DFT results

YInSe₃ in P2₁/m, (010) surface plane, 8.3 Å thick film; DFT (r2SCAN); surface energy: 0.46 J m⁻²
Ti₂MoAl₃ in Cmmm; hybrid DFT (HSE06); density of states N(E) averaged over approximately E_F ± 0.2 eV: 0.554 states/eV per atom
Mg2Ni3In in P63/mmc, (11-20) surface, 7.6 Å film; DFT (PBEsol); surface energy: 1.48 J m⁻²
Rb₇Au₅O₂ in Immm, F_O defect, 1 out of 4; DFT (PBEsol) (remark: doubtful: the cells may differ in a second way, such as a distortion that only some of them made, so their differences needn't come from the stated change); lattice parameter a: 5.561 Å; cell length b: 9.416 Å; c-axis lattice parameter: 16.44 Å; volumetric strain based on volume per atom: -0.529 %
RbLiRuF₆ in P312, (112̄0) surface plane, 7.9 Å thick film; HSEsol; calculated band-gap energy: 1.42 eV
Fe₂B₂O₅ in P1̄, V_O⁰ defect (site 2 of 5), 36-site supercell, all Δμ = 0 relative to the elemental phases; DFT (LDA) (remark: doubtful: it includes the strain energy of another functional's geometry); E_f: 6.22 eV
GeBiTe₃ in P1̄, As_Ge defect, 1 out of 6; DFT (LDA) (remark: doubtful: it includes the strain energy of another functional's geometry); substitution energy: 0.22 eV
Rh₂Ge, (100) surface slab, thickness ~11 Å, Au replacing the outermost Rh atoms; optB86b-vdW; density of states N(E) averaged over approximately E_F ± 0.2 eV: 0.734 states/eV per atom
BaMgZn₂Al₂ in P3̄m1; N12; density of states N(E) averaged over approximately E_F ± 0.4 eV: 0.457 states/eV per atom
In4GaAlP6 in P3m1, neutral P vacancy (site 4 of 6), 48-atom cell; DFT (r2SCAN) (remark: doubtful); M_tot per cell: 0.333 μ_B; maximum spin magnetic moment on a single atom: 0.052 μ_B
Sc₂Ga₃AlN₆ in C2/m, (100) surface plane, 13.6 Å thick film; HISS+SOC; electron affinity χ: 2.34 eV
Ca8RhAg2 in C2/m; SOGGA (remark: doubtful: it includes the strain energy of another functional's geometry); enthalpy of formation: -0.12 eV/atom
LaPdPb in P6̄2m, (101̄0) surface plane, 6.7 Å thick film; r2SCAN+rVV10; surface energy: 1.25 J m⁻²
ZrTiI₄, freestanding sheet; DFT (PBEsol); lattice parameter a: 3.677 Å; cell length b: 6.670 Å; out-of-plane distance between the outermost atoms: 4.198 Å
Mg₄La₂AuAg in Amm2, Sn_Mg defect (next to 2 Ag, 1 Au, 5 La and 4 Mg), 1 out of 16; DFT (r2SCAN); substitution energy: -0.65 eV
TaMo in P4mm, (110) surface plane, 9.0 Å thick film; SG4 (remark: doubtful: it includes the strain energy of another functional's geometry); surface energy: 3.04 J m⁻²
LiSrAs in Pnma, (010) surface plane, 11.2 Å thick film; DFT (PBEsol); surface energy: 0.77 J m⁻²
AlTaC2 in P3m1, Si substituting for Al, 1 in 9; DFT (PBEsol); density of states N(E) averaged over approximately E_F ± 0.4 eV: 0.159 states/eV per atom
La₂PdCu in Amm2, (010) surface plane, 7.9 Å thick film; vdW-DF2; density of states N(E) averaged over approximately E_F ± 0.2 eV: 0.982 states/eV per atom
BaZnP₂O₇ in P1̄, Rb_Ba defect, 1 out of 4; BEEF-vdW; M_tot per cell: 0.999 μ_B; maximum spin magnetic moment on a single atom: 0.075 μ_B
Pd2Cu7 in P-31m, (11-20) surface, 6.8 Å film; r2SCAN+SOC; calculated band-gap energy: 0.00 eV
Ga₂V₂O₇ in C2/m, (010) surface plane, 8.5 Å thick film; hybrid DFT (HSE06); calculated band-gap energy: 2.06 eV
CaScSb in P4/nmm, V_Sc⁰ defect, 24-atom supercell; DFT (r2SCAN); average outward displacement of the defect's nearest neighbors: -0.108 Å; largest displacement of a host atom: 0.264 Å
AgInGeS₄ in I4̄, P_S defect, 1 out of 20; hybrid DFT (HSE06); calculated max. energy gap near E_F: 1.574 eV; calculated energy gap between occupied and unoccupied states: 1.574 eV; M_tot per cell: 1 μ_B; maximum spin magnetic moment on a single atom: 0.438 μ_B
AlGeTe₃, V_Al⁰ defect in a sheet, 40-site supercell, all Δμ = 0 relative to the elemental phases; DFT (LDA) (remark: doubtful: it includes the strain energy of another functional's geometry); E_f: 3.65 eV
cubic BAs in F4̄3m, Sn_B defect, 1 out of 27; DFT (PBEsol); calculated max. energy gap near E_F: 0.945 eV; calculated energy gap between occupied and unoccupied states: 0.000 eV [experimental value: undoped BAs (zincblende, F-43m): band gap 1.82 eV]
Ti6MoCo5 in Cmmm; MACE-MPA-0 (machine-learned potential); enthalpy of formation: -0.36 eV/atom
MgBe2N2 in P-3m1, (10-11) surface, 9.1 Å film; hybrid DFT (HSE06); electron affinity χ: 0.96 eV
Fe2STe in P4mm; optB88-vdW; density of states N(E) averaged over approximately E_F ± 0.4 eV: 0.793 states/eV per atom
Ge13Si in R3; GFN1-xTB (tight binding); C33: 118.8 GPa; C44: 29.37 GPa; VRH Poisson's ratio: 0.295; Vickers hardness (empirical model): 4.872 GPa
beta-W-type Nb₃In, Ga_In defect, 1 out of 8; BEEF-vdW (remark: doubtful: it includes the strain energy of another functional's geometry); substitution energy: -0.89 eV
RbBiF₆ in R3̄; hybrid DFT (HSE06); calculated E_g (direct): 5.424 eV